Computed values

- non-crystalline Si3N4 with 4.3 surface NH2 and 4.3 surface NH per square nanometer, reaction N-H* + MoO2Cl2 → N-MoO2Cl* + HCl at a full inhibitor layer of HCOOH (bound by HCOOH + NH2* → CHO2* + NH3; 4.3 per nm²), 1.16 nm² cell: HSE06-D3(BJ)//r2SCAN+rVV10 (remark: not checked against measurements; its edge-sharing tetrahedra may be unusually reactive; one patch of a glass that a learned potential made; the slab has a lower form) ΔE, separated reactants → adsorbed products -0.76 eV